Relaxed structures from a DFT study of Bi on C's site in B4C (Cm)

They can include metastable forms and reference structures, such as a clean host or a free molecule. Learned potentials proposed many of the starting structures, and made any amorphous part.

A periodic cell (B96BiC23, charge +1), relaxed in r2SCAN with forces of up to 0.74 eV/Å left:
120
Lattice="-4.8622 0 8.8409 -8.7521 -5.594 -0.0004 8.7521 -5.594 0.0004" pbc="T T T"
B -4.341 -8.413 0.014
B -0.01 -5.597 0.007
B -4.34 -2.781 0.013
B 0.936 -9.732 0.398
B 0.938 -1.461 0.396
B -3.477 -6.969 0.548
B 0.863 -7.029 0.528
B 5.27 -6.943 0.539
B -3.475 -4.223 0.547
B 0.862 -4.163 0.528
B 5.272 -4.249 0.538
B -0.515 -10.243 1.246
B -6.286 -6.513 1.226
B -6.286 -4.683 1.224
B -0.514 -0.949 1.247
B -1.968 -9.295 1.338
B -1.968 -1.901 1.335
B -4.906 -7.502 1.406
B -1.981 -7.497 1.361
B 3.822 -7.476 1.439
B -0.575 -6.501 1.443
B 2.38 -6.5 1.358
B -0.575 -4.689 1.44
B 2.381 -4.695 1.356
B -4.906 -3.689 1.408
B -1.981 -3.699 1.363
B 3.822 -3.714 1.442
B 1.057 -9.724 2.105
B 1.058 -1.469 2.104
B -3.428 -6.976 2.287
B 0.931 -7.022 2.28
B 5.338 -6.967 2.288
B -3.426 -4.217 2.285
B 0.931 -4.169 2.28
B 5.339 -4.226 2.287
B -8.488 -5.597 2.368
B -6.802 -5.597 2.617
B -2.549 -8.39 2.805
B 1.806 -5.595 2.802
B -2.55 -2.802 2.804
B -4.354 -8.395 2.904
B 0.012 -5.596 2.92
B -4.355 -2.799 2.903
C 1.04 -8.443 3.07
C -3.318 -5.597 3.11
C 5.398 -5.597 3.106
C 1.039 -2.75 3.072
B -0.305 -8.35 3.57
B -4.66 -5.596 3.595
B 4.055 -5.597 3.565
B -0.306 -2.841 3.571
C -6.025 -5.597 4.044
C -1.634 -8.339 4.124
C 2.734 -5.595 4.1
C -1.637 -2.853 4.123
Bi -9.115 -5.598 4.222
C -5.102 -8.389 4.388
B 1.905 -8.407 4.42
B -2.456 -5.597 4.437
C -0.714 -5.595 4.414
C -5.103 -2.803 4.387
B 1.905 -2.787 4.42
B 6.136 -5.599 4.51
B -5.973 -6.955 4.94
B 2.787 -6.967 4.938
B -5.972 -4.239 4.939
B 2.79 -4.226 4.938
B -1.574 -6.997 4.966
B -1.577 -4.196 4.966
B -1.726 -9.612 5.072
B -1.727 -1.579 5.067
B -4.471 -9.279 5.775
B -4.451 -7.483 5.754
B -0.063 -6.493 5.783
B -0.063 -4.702 5.781
B -4.452 -3.714 5.755
B -4.471 -1.918 5.772
B -3.081 -10.27 5.91
B -7.374 -7.53 5.939
B 1.356 -7.477 5.858
B -3.021 -6.501 5.873
B -3.022 -4.691 5.87
B -7.375 -3.661 5.939
B 1.357 -3.714 5.86
B -3.082 -0.921 5.912
B -8.801 -6.662 6.085
B -8.804 -4.529 6.081
B -5.87 -6.966 6.7
B -1.492 -7.009 6.713
B 2.87 -6.976 6.676
B -5.871 -4.227 6.7
B -1.494 -4.184 6.713
B 2.871 -4.218 6.677
B -1.556 -9.734 6.778
B -1.555 -1.458 6.775
B -4.999 -8.381 7.198
B -0.616 -5.595 7.232
B -5 -2.812 7.197
B -6.763 -8.414 7.349
B -11.176 -5.597 7.337
B -9.393 -5.593 7.319
B -2.418 -5.597 7.345
B -6.764 -2.78 7.349
C -5.752 -5.597 7.532
C 3.023 -5.598 7.452
C -1.347 -8.353 7.574
C -1.345 -2.84 7.572
B -2.692 -8.322 7.999
B -7.088 -5.598 8.033
B 1.69 -5.596 7.967
B -2.691 -2.869 7.994
C -4.038 -8.348 8.452
C 0.36 -5.595 8.505
C -4.037 -2.843 8.45
C -8.416 -5.595 8.572
C -11.853 -5.595 8.744
B 3.932 -5.598 8.714
C -7.486 -8.399 8.83
C -3.139 -5.595 8.832
C -7.486 -2.792 8.829

A periodic cell (B96BiC23, charge -1), relaxed in r2SCAN with forces of up to 0.13 eV/Å left:
120
Lattice="-4.8622 0 8.8409 -8.7521 -5.594 -0.0004 8.7521 -5.594 0.0004" pbc="T T T"
B -4.341 -8.406 0.017
B 0.926 -9.733 0.418
B 0.929 -1.45 0.427
B 0.867 -7.023 0.519
B 5.274 -6.953 0.528
B -3.475 -4.249 0.547
B 0.856 -4.172 0.526
B 5.269 -4.241 0.538
B -3.478 -6.953 0.557
B -6.298 -6.505 1.246
B -6.297 -4.68 1.241
B -0.52 -10.25 1.289
B -1.971 -1.905 1.34
B -0.524 -0.94 1.29
B -1.977 -9.291 1.352
B -4.915 -7.5 1.41
B -1.99 -7.494 1.355
B 3.821 -7.476 1.421
B -0.58 -6.503 1.439
B 2.38 -6.498 1.356
B -0.578 -4.692 1.441
B 2.378 -4.699 1.356
B -4.908 -3.684 1.405
B -1.983 -3.702 1.367
B 3.814 -3.711 1.439
B 1.039 -9.731 2.125
B 1.046 -1.457 2.14
B -3.441 -6.972 2.285
B 0.93 -7.024 2.281
B 5.332 -6.963 2.273
B -3.428 -4.206 2.285
B 0.932 -4.171 2.281
B 5.325 -4.222 2.28
B -8.52 -5.61 2.459
B -6.816 -5.592 2.642
B -2.572 -8.371 2.792
B 1.817 -5.597 2.802
B -2.549 -2.79 2.804
B -4.369 -8.399 2.901
B 0.018 -5.593 2.913
B -4.354 -2.784 2.893
C 1.011 -8.437 3.092
C -3.313 -5.587 3.111
C 5.397 -5.595 3.069
C 1.034 -2.76 3.083
B -0.347 -8.375 3.61
B -4.651 -5.599 3.593
B -0.306 -2.751 3.601
B 4.107 -5.601 3.667
C -1.699 -8.291 4.111
C -6.009 -5.594 4.056
C 2.74 -5.594 4.107
C -1.637 -2.809 4.128
C -5.114 -8.389 4.392
B 1.912 -8.405 4.428
B -2.447 -5.57 4.435
C -0.705 -5.582 4.41
Bi -9.077 -5.355 4.389
C -5.096 -2.786 4.378
B 1.899 -2.792 4.432
B 6.101 -5.57 4.493
B 2.785 -6.961 4.944
B -5.916 -4.224 4.948
B 2.775 -4.233 4.95
B -1.894 -9.574 5.043
B -5.973 -6.957 4.952
B -1.584 -6.973 4.957
B -1.558 -4.167 4.962
B -1.701 -1.498 5.047
B -4.495 -9.281 5.774
B -4.453 -7.48 5.754
B -0.064 -6.499 5.781
B -0.057 -4.704 5.781
B -4.398 -3.678 5.752
B -4.456 -1.896 5.754
B -3.161 -10.298 5.881
B 1.363 -7.495 5.865
B -3.021 -6.484 5.872
B -2.996 -4.671 5.867
B 1.364 -3.725 5.872
B -3.105 -0.892 5.876
B -7.374 -7.559 5.953
B -7.286 -3.679 5.968
B -8.766 -6.662 6.135
B -8.324 -4.904 6.422
B -1.493 -7.011 6.707
B 2.882 -6.972 6.684
B -5.857 -6.945 6.708
B -10.148 -4.162 6.676
B -5.753 -4.222 6.702
B -1.484 -4.183 6.712
B 2.867 -4.213 6.693
B -1.547 -1.453 6.766
B -4.99 -8.374 7.203
B -0.617 -5.598 7.228
B -4.948 -2.791 7.192
B -11.213 -5.577 7.313
B -2.42 -5.597 7.343
B -6.756 -8.408 7.361
B -9.499 -5.633 7.422
B -6.713 -2.778 7.355
C -1.312 -8.381 7.524
C -5.781 -5.577 7.524
C 3.025 -5.596 7.471
B -7.294 -5.498 7.619
C -1.338 -2.846 7.565
B -2.66 -8.397 7.959
B 1.689 -5.592 7.972
B -2.676 -2.834 8
C -4.005 -8.357 8.451
C 0.359 -5.594 8.502
C -4.017 -2.827 8.472
C -8.439 -5.618 8.621
B 3.923 -5.593 8.747
C -7.485 -8.388 8.838
C -11.867 -5.589 8.752
B -4.93 -5.602 8.837
C -3.152 -5.595 8.828
B -9.198 -2.792 8.838
C -7.467 -2.808 8.83

A periodic cell (B96BiC23, atomic moments summing to 0.7 μB), relaxed in r2SCAN with forces of up to 0.12 eV/Å left:
120
Lattice="-4.8622 0 8.8409 -8.7521 -5.594 -0.0004 8.7521 -5.594 0.0004" pbc="T T T"
B -4.338 -8.409 0.019
B -4.337 -2.788 0.003
B 0.93 -9.731 0.414
B 0.934 -1.453 0.422
B 0.857 -7.02 0.52
B 5.274 -6.949 0.533
B 0.85 -4.171 0.525
B 5.271 -4.245 0.541
B -3.471 -6.96 0.558
B -3.477 -4.238 0.553
B -6.291 -6.507 1.242
B -6.292 -4.68 1.237
B -0.517 -10.247 1.278
B -1.971 -1.903 1.343
B -0.521 -0.944 1.28
B -1.973 -9.294 1.351
B -4.909 -7.501 1.412
B -1.987 -7.495 1.36
B 3.819 -7.473 1.427
B -0.585 -6.502 1.441
B 2.375 -6.497 1.354
B -0.584 -4.689 1.443
B 2.373 -4.698 1.354
B -4.908 -3.683 1.409
B -1.984 -3.699 1.37
B 3.816 -3.713 1.442
B 1.048 -9.728 2.119
B 1.054 -1.462 2.133
B -3.435 -6.974 2.288
B 0.927 -7.022 2.28
B 5.333 -6.964 2.281
B -3.427 -4.209 2.289
B 0.929 -4.17 2.279
B 5.329 -4.224 2.285
B -8.504 -5.608 2.428
B -6.807 -5.592 2.636
B -2.563 -8.377 2.795
B 1.806 -5.595 2.801
B -2.55 -2.792 2.809
B -4.362 -8.397 2.905
B 0.012 -5.593 2.916
B -4.355 -2.788 2.898
C 1.024 -8.441 3.087
C -3.313 -5.59 3.112
C 5.4 -5.596 3.093
C 1.042 -2.758 3.08
B -0.33 -8.349 3.588
B -4.652 -5.599 3.596
B 4.07 -5.604 3.593
B -0.301 -2.783 3.588
C -1.674 -8.302 4.117
C -6.012 -5.594 4.055
C 2.735 -5.595 4.102
C -1.63 -2.821 4.127
Bi -9.09 -5.41 4.334
C -5.104 -8.389 4.393
B 1.911 -8.407 4.429
B -2.447 -5.576 4.437
C -0.706 -5.585 4.413
C -5.096 -2.79 4.382
B 1.907 -2.792 4.428
B 6.124 -5.578 4.501
B -5.971 -6.957 4.948
B 2.789 -6.963 4.942
B -5.924 -4.226 4.946
B 2.792 -4.23 4.946
B -1.885 -9.574 5.03
B -1.578 -6.975 4.964
B -1.558 -4.176 4.965
B -1.684 -1.523 5.053
B -4.475 -9.273 5.785
B -4.45 -7.476 5.757
B -0.061 -6.499 5.787
B -0.053 -4.705 5.784
B -4.404 -3.683 5.751
B -4.453 -1.898 5.759
B -3.112 -10.288 5.916
B -7.372 -7.551 5.947
B 1.364 -7.491 5.869
B -3.019 -6.486 5.873
B -2.998 -4.675 5.868
B 1.368 -3.723 5.87
B -3.079 -0.911 5.892
B -7.291 -3.677 5.977
B -8.781 -6.665 6.111
B -8.47 -4.805 6.342
B -1.492 -7.011 6.711
B 2.885 -6.969 6.683
B -5.865 -6.947 6.704
B -10.194 -4.162 6.711
B -5.77 -4.217 6.699
B -1.483 -4.184 6.714
B 2.875 -4.213 6.691
B -1.556 -1.462 6.776
B -4.993 -8.37 7.206
B -0.615 -5.598 7.233
B -4.953 -2.791 7.195
B -11.2 -5.587 7.329
B -2.421 -5.596 7.344
B -6.757 -8.408 7.359
B -9.47 -5.641 7.414
B -6.718 -2.771 7.36
C -1.327 -8.378 7.541
C -5.804 -5.573 7.518
C 3.027 -5.593 7.467
C -1.339 -2.847 7.571
B -7.289 -5.477 7.675
B -2.671 -8.363 7.983
B 1.692 -5.592 7.972
B -2.678 -2.852 8.008
C -4.017 -8.351 8.455
C 0.361 -5.594 8.505
C -4.021 -2.83 8.47
C -8.437 -5.612 8.62
B 3.927 -5.594 8.74
C -7.483 -8.39 8.838
C -11.863 -5.591 8.754
B -4.939 -5.599 8.838
C -3.16 -5.594 8.825
C -7.47 -2.802 8.834

A periodic cell (B96BiC23, charge +3), relaxed in r2SCAN with forces of up to 0.35 eV/Å left:
120
Lattice="-4.8622 0 8.8409 -8.7521 -5.594 -0.0004 8.7521 -5.594 0.0004" pbc="T T T"
B -4.327 -8.395 0.007
B -4.328 -2.782 0.005
B 0.923 -9.718 0.449
B 0.927 -1.469 0.439
B -3.487 -6.952 0.526
B 0.894 -7.03 0.496
B 5.263 -6.931 0.525
B -3.483 -4.226 0.525
B 0.897 -4.153 0.494
B 5.27 -4.246 0.524
B -0.546 -10.236 1.346
B -1.986 -9.28 1.348
B -1.986 -7.478 1.346
B -6.31 -6.506 1.259
B 2.382 -6.489 1.339
B -6.31 -4.684 1.254
B 2.384 -4.692 1.338
B -1.988 -3.707 1.35
B -1.987 -1.907 1.342
B -0.539 -0.956 1.336
B -4.927 -7.493 1.387
B 3.803 -7.463 1.408
B -0.561 -6.501 1.415
B -0.56 -4.677 1.412
B -4.926 -3.688 1.391
B 3.807 -3.714 1.414
B 1.037 -9.714 2.168
B 1.035 -1.471 2.165
B -3.446 -6.961 2.264
B 0.94 -7.016 2.26
B 5.323 -6.961 2.275
B -3.446 -4.222 2.263
B 0.94 -4.163 2.259
B 5.325 -4.219 2.275
B -8.507 -5.595 2.488
B -6.805 -5.593 2.655
B -2.583 -8.368 2.789
B 1.824 -5.589 2.78
B -2.587 -2.811 2.789
B -4.381 -8.387 2.882
B 0.027 -5.588 2.89
B -4.382 -2.798 2.881
C 1.023 -8.412 3.09
C -3.329 -5.592 3.09
C 5.482 -5.592 3.098
C 1.017 -2.771 3.092
B -0.341 -8.356 3.549
B -4.659 -5.591 3.597
B 4.127 -5.593 3.555
B -0.347 -2.823 3.554
C -1.677 -8.334 4.094
C -6.02 -5.589 4.068
C 2.781 -5.589 4.059
C -1.685 -2.845 4.095
C -5.132 -8.38 4.37
B 1.898 -8.365 4.417
B -2.458 -5.591 4.406
C -0.712 -5.588 4.383
C -5.129 -2.8 4.37
B 1.896 -2.816 4.416
B 6.271 -5.593 4.471
Bi -8.826 -5.586 4.616
B -5.997 -6.955 4.947
B -1.583 -6.99 4.928
B 2.794 -6.937 4.918
B -5.995 -4.226 4.948
B -1.588 -4.189 4.926
B 2.792 -4.243 4.919
B -1.74 -9.608 5.036
B -1.741 -1.567 5.031
B -4.496 -9.266 5.726
B -4.467 -7.47 5.744
B -0.058 -6.467 5.75
B -0.059 -4.708 5.747
B -4.468 -3.714 5.745
B -4.494 -1.917 5.726
B -3.148 -10.268 5.844
B 1.377 -7.415 5.846
B -3.033 -4.685 5.848
B 1.378 -3.762 5.848
B -3.031 -6.492 5.852
B -3.147 -0.905 5.851
B -7.385 -7.603 5.957
B -7.384 -3.571 5.962
B -9.022 -7.211 6.303
B -9.024 -3.978 6.298
B -5.879 -6.966 6.711
B -1.49 -6.994 6.674
B 2.897 -6.952 6.684
B -5.881 -4.213 6.71
B -1.496 -4.182 6.674
B 2.893 -4.23 6.681
B -1.778 -9.788 6.774
B -1.772 -1.381 6.771
B -4.953 -8.382 7.194
B -0.615 -5.587 7.221
B -4.954 -2.799 7.197
B -9.449 -5.58 7.279
B -6.725 -8.428 7.379
C -1.165 -8.401 7.432
B -11.289 -5.585 7.372
B -2.414 -5.59 7.354
B -6.722 -2.751 7.38
C -1.149 -2.761 7.424
C -5.765 -5.59 7.528
C 3.037 -5.587 7.489
B -2.562 -2.803 7.824
B -2.568 -8.406 7.862
B -7.104 -5.59 8.023
B 1.69 -5.591 7.964
C -3.918 -8.369 8.425
C -3.905 -2.817 8.415
C -8.455 -5.589 8.513
C 0.355 -5.588 8.487
C -7.469 -8.403 8.832
C -11.897 -5.594 8.809
B -4.863 -5.591 8.83
C -3.134 -5.591 8.818
B 3.899 -5.6 8.788
C -7.465 -2.777 8.835

A periodic cell (B96BiC23, charge +2, atomic moments summing to 0.8 μB), relaxed in r2SCAN:
120
Lattice="-4.8622 0 8.8409 -8.7521 -5.594 -0.0004 8.7521 -5.594 0.0004" pbc="T T T"
B -4.338 -8.418 0.019
B -0.007 -5.597 0.002
B -4.336 -2.778 0.015
B 0.934 -9.732 0.402
B 0.931 -1.464 0.403
B -3.478 -6.969 0.543
B 0.865 -7.03 0.522
B 5.27 -6.94 0.536
B 5.275 -4.252 0.537
B -3.474 -4.224 0.54
B 0.864 -4.164 0.524
B -6.288 -6.518 1.227
B -6.286 -4.685 1.223
B -0.521 -10.24 1.262
B -1.966 -9.292 1.337
B 2.383 -4.696 1.35
B -1.968 -1.905 1.332
B -0.52 -0.953 1.262
B -4.907 -7.505 1.407
B -1.979 -7.495 1.358
B 3.82 -7.471 1.437
B -0.571 -6.501 1.439
B 2.381 -6.499 1.351
B -0.571 -4.69 1.439
B -4.906 -3.69 1.407
B -1.98 -3.702 1.359
B 3.825 -3.72 1.444
B 1.057 -9.723 2.108
B 1.057 -1.471 2.109
B -3.426 -6.974 2.283
B 0.936 -7.022 2.275
B 5.34 -6.968 2.287
B -3.426 -4.221 2.28
B 0.936 -4.17 2.277
B 5.345 -4.226 2.287
B -8.489 -5.597 2.383
B -6.797 -5.598 2.616
B -2.55 -8.385 2.804
B 1.815 -5.596 2.794
B -2.553 -2.805 2.802
B -4.351 -8.396 2.905
B 0.019 -5.597 2.918
B -4.354 -2.802 2.902
C 1.043 -8.441 3.066
C -3.313 -5.597 3.104
C 5.46 -5.598 3.106
C 1.042 -2.753 3.07
B 4.1 -5.6 3.546
B -0.305 -8.338 3.553
B -4.655 -5.598 3.587
B -0.306 -2.85 3.555
C -6.021 -5.597 4.041
C -1.634 -8.343 4.117
C 2.769 -5.595 4.075
C -1.637 -2.847 4.113
Bi -9.051 -5.592 4.291
C -5.102 -8.387 4.383
B 1.913 -8.398 4.406
B -2.453 -5.596 4.431
C -0.709 -5.595 4.409
C -5.103 -2.807 4.379
B 1.914 -2.796 4.409
B 6.15 -5.598 4.519
B -5.969 -6.954 4.934
B 2.799 -6.96 4.922
B -5.968 -4.241 4.931
B 2.799 -4.233 4.924
B -1.569 -6.998 4.96
B -1.573 -4.192 4.961
B -1.717 -9.598 5.085
B -1.714 -1.593 5.083
B -4.473 -9.271 5.761
B -4.449 -7.479 5.75
B 1.362 -7.464 5.841
B -0.058 -6.486 5.775
B -0.06 -4.704 5.774
B -4.45 -3.72 5.75
B 1.363 -3.724 5.846
B -4.473 -1.927 5.756
B -3.086 -10.266 5.914
B -7.363 -7.544 5.919
B -3.016 -6.5 5.866
B -3.018 -4.691 5.865
B -7.362 -3.644 5.917
B -3.081 -0.923 5.916
B -8.851 -6.781 6.112
B -8.86 -4.403 6.112
B -5.869 -6.962 6.698
B -1.487 -7.005 6.709
B 2.877 -6.97 6.67
B -5.871 -4.23 6.694
B -1.491 -4.184 6.71
B 2.874 -4.224 6.67
B -1.602 -9.731 6.799
B -1.595 -1.463 6.799
B -4.994 -8.379 7.194
B -0.613 -5.593 7.229
B -4.995 -2.813 7.193
B -11.189 -5.598 7.349
B -9.393 -5.592 7.305
B -2.416 -5.596 7.343
B -6.76 -2.777 7.349
B -6.761 -8.416 7.351
C -5.752 -5.595 7.526
C 3.02 -5.595 7.456
C -1.334 -8.34 7.575
C -1.342 -2.849 7.579
B -2.684 -8.326 8.001
B -7.084 -5.596 8.038
B 1.686 -5.596 7.969
B -2.689 -2.874 8.004
C -4.033 -8.353 8.449
C -4.039 -2.841 8.449
C 0.357 -5.595 8.504
C -8.42 -5.597 8.56
B 3.923 -5.602 8.725
C -7.484 -8.403 8.827
C -11.864 -5.597 8.752
C -3.137 -5.596 8.826
C -7.48 -2.789 8.828

A periodic cell (B96BiC23, charge -3), relaxed in r2SCAN with forces of up to 0.23 eV/Å left:
120
Lattice="-4.8622 0 8.8409 -8.7521 -5.594 -0.0004 8.7521 -5.594 0.0004" pbc="T T T"
B 4.407 -2.821 0.013
B 0.911 -9.732 0.418
B -3.474 -6.959 0.537
B 0.86 -7.022 0.515
B 5.162 -6.951 0.531
B -3.49 -4.256 0.536
B 5.258 -4.269 0.535
B 0.855 -4.168 0.534
B 0.791 -1.421 0.53
B -0.929 -0.734 0.978
B -0.54 -10.211 1.24
B -1.977 -9.256 1.326
B -1.995 -7.48 1.343
B -6.243 -6.498 1.282
B -6.282 -4.709 1.265
B -2.057 -1.93 1.292
B -4.895 -7.499 1.406
B 3.776 -7.509 1.428
B -0.584 -6.501 1.436
B 2.361 -6.512 1.36
B -0.581 -4.692 1.443
B 2.377 -4.708 1.357
B -4.93 -3.707 1.416
B -1.998 -3.708 1.363
B 3.819 -3.714 1.441
B -7.733 -4.198 2.125
B -7.537 -7.071 2.184
B -3.431 -6.968 2.271
B 0.917 -7.04 2.281
B 5.291 -6.979 2.265
B -8.623 -5.805 2.281
B -3.436 -4.218 2.279
B 0.939 -4.184 2.289
B 5.333 -4.219 2.27
B -6.796 -5.612 2.648
B -2.566 -8.364 2.781
B 1.812 -5.613 2.804
B -2.559 -2.801 2.793
B -4.359 -8.397 2.894
B 0.014 -5.601 2.913
B -4.359 -2.801 2.902
C 1.007 -8.46 3.088
C -3.321 -5.594 3.103
C 5.395 -5.599 3.058
C 1.074 -2.79 3.092
B -4.697 -5.583 3.497
B -0.346 -8.416 3.614
B -0.283 -2.72 3.564
B 4.11 -5.607 3.663
C -1.698 -8.29 4.105
C -6.006 -5.59 4.086
C 2.744 -5.6 4.103
C -1.619 -2.809 4.103
Bi -9.06 -5.389 4.283
C -5.097 -8.376 4.39
B -2.458 -5.569 4.432
C -0.707 -5.583 4.408
B -6.84 -2.819 4.427
C -5.092 -2.798 4.389
B 1.915 -2.803 4.438
B 6.111 -5.578 4.482
B 2.787 -6.967 4.95
B 2.789 -4.229 4.945
B -1.874 -9.595 5.017
B -5.964 -6.953 4.952
B -1.581 -6.97 4.956
B -5.904 -4.225 4.957
B -1.548 -4.167 4.955
B -1.693 -1.5 5.036
B -4.49 -9.28 5.77
B -4.444 -7.478 5.754
B -0.05 -6.496 5.781
B -0.04 -4.702 5.783
B -4.392 -3.676 5.774
B -4.461 -1.896 5.768
B -3.15 -10.302 5.87
B -7.372 -7.56 5.939
B 1.364 -7.495 5.86
B -3.012 -6.478 5.874
B -2.986 -4.671 5.87
B 1.376 -3.724 5.869
B -3.103 -0.897 5.87
B -7.284 -3.68 5.956
B -8.779 -6.668 6.089
B -8.321 -4.918 6.371
B -10.137 -4.174 6.644
B -1.475 -7.004 6.707
B -5.855 -6.948 6.703
B 2.87 -6.946 6.695
B -5.755 -4.212 6.71
B -1.471 -4.186 6.716
B 2.862 -4.223 6.676
B -1.549 -1.458 6.756
B -4.992 -8.377 7.194
B -0.543 -5.594 7.242
B -4.957 -2.781 7.211
B -6.756 -8.416 7.346
B -11.206 -5.58 7.312
B -2.391 -5.595 7.345
B -9.491 -5.644 7.388
C 3.016 -5.562 7.421
B -6.737 -2.768 7.351
C -1.332 -8.397 7.502
C -5.783 -5.575 7.523
B -7.297 -5.497 7.594
C -1.374 -2.845 7.573
B -2.676 -8.41 7.948
B -2.706 -2.777 8.054
C -4.01 -8.347 8.45
B 1.944 -5.734 8.484
C 0.41 -5.618 8.525
C -4.049 -2.798 8.523
B -4.769 -11.156 8.639
C -8.442 -5.622 8.596
C -7.489 -8.387 8.823
C -11.835 -5.576 8.764
B -4.931 -5.598 8.838
C -3.147 -5.593 8.828
B -9.248 -2.808 8.84
C -7.526 -2.83 8.819

A periodic cell (B96BiC23, charge -2, atomic moments summing to 0.7 μB), relaxed in r2SCAN with forces of up to 0.13 eV/Å left:
120
Lattice="-4.8622 0 8.8409 -8.7521 -5.594 -0.0004 8.7521 -5.594 0.0004" pbc="T T T"
B -4.333 -8.407 0.022
C -2.616 -8.386 0.005
B 0.93 -9.737 0.419
B 0.935 -1.453 0.422
B 0.877 -7.015 0.51
B 5.277 -6.952 0.526
B -3.473 -4.253 0.546
B 0.863 -4.167 0.516
B 5.276 -4.239 0.544
B -3.469 -6.96 0.573
B -6.292 -6.513 1.249
B -6.295 -4.686 1.238
B -0.509 -10.257 1.291
B 2.387 -6.484 1.341
B 2.384 -4.688 1.347
B -1.967 -1.905 1.333
B -0.516 -0.947 1.282
B -1.965 -9.293 1.361
B -4.906 -7.505 1.419
B -1.974 -7.497 1.367
B 3.825 -7.471 1.417
B -0.568 -6.5 1.438
B -0.571 -4.689 1.435
B -4.906 -3.683 1.402
B -1.978 -3.701 1.363
B 3.822 -3.71 1.442
B 1.05 -9.727 2.123
B 1.052 -1.463 2.136
B -3.428 -6.98 2.297
B 0.952 -7.02 2.264
B 5.337 -6.959 2.272
B -3.423 -4.203 2.283
B 0.937 -4.169 2.275
B 5.336 -4.222 2.286
B -8.519 -5.633 2.46
B -6.819 -5.594 2.64
B -2.547 -8.373 2.813
B 1.828 -5.592 2.79
B -2.543 -2.785 2.801
B -4.358 -8.403 2.908
B 0.027 -5.597 2.902
B -4.35 -2.78 2.889
C 1.026 -8.398 3.053
C -3.311 -5.584 3.111
C 5.406 -5.597 3.074
C 1.037 -2.763 3.08
B -4.649 -5.599 3.592
B -0.3 -2.72 3.612
B -0.295 -8.565 3.716
B 4.127 -5.594 3.695
C -1.696 -8.303 4.143
C -6.006 -5.594 4.053
C 2.746 -5.587 4.103
C -1.633 -2.794 4.126
C -5.112 -8.389 4.397
B 1.911 -8.397 4.4
B -2.442 -5.566 4.435
C -0.701 -5.584 4.402
Bi -9.083 -5.244 4.378
C -5.091 -2.783 4.373
B 1.901 -2.791 4.428
B 6.118 -5.567 4.505
B -1.584 -6.976 4.948
B 2.787 -6.959 4.936
B -5.92 -4.217 4.94
B -5.976 -6.955 4.953
B -1.554 -4.158 4.956
B 2.764 -4.231 4.952
B -1.994 -9.552 5.1
B -1.68 -1.487 5.062
B -4.402 -3.678 5.748
B -4.512 -9.286 5.781
B -4.456 -7.477 5.757
B -0.064 -6.492 5.773
B -0.059 -4.698 5.775
B -4.453 -1.899 5.751
B -3.211 -10.323 5.898
B -7.387 -7.549 5.942
B 1.363 -7.49 5.853
B -3.018 -6.477 5.87
B -2.993 -4.664 5.863
B 1.355 -3.716 5.869
B -3.098 -0.909 5.883
B -7.292 -3.673 5.956
B -8.787 -6.653 6.083
B -8.334 -4.889 6.433
B -1.489 -7.004 6.702
B 2.882 -6.969 6.677
B -5.865 -6.939 6.706
B -10.142 -4.163 6.681
B -5.759 -4.218 6.694
B -1.482 -4.175 6.708
B 2.85 -4.208 6.695
B -1.551 -1.453 6.769
B -4.998 -8.37 7.203
B -0.615 -5.592 7.223
B -4.951 -2.79 7.187
B -11.212 -5.591 7.32
B -2.417 -5.588 7.336
B -6.715 -2.775 7.344
B -6.765 -8.399 7.361
B -9.489 -5.632 7.423
C -1.311 -8.374 7.527
C -5.793 -5.569 7.52
C 3.023 -5.595 7.47
B -7.312 -5.487 7.625
C -1.328 -2.845 7.569
B -2.66 -8.401 7.953
B 1.69 -5.588 7.973
B -2.671 -2.813 7.991
C -4.004 -8.359 8.446
C 0.36 -5.591 8.501
C -4.014 -2.825 8.46
C -8.442 -5.632 8.637
B 3.928 -5.597 8.745
C -11.86 -5.599 8.752
B -4.931 -5.598 8.832
C -3.145 -5.584 8.816
B -9.196 -2.791 8.837
C -7.466 -2.809 8.824
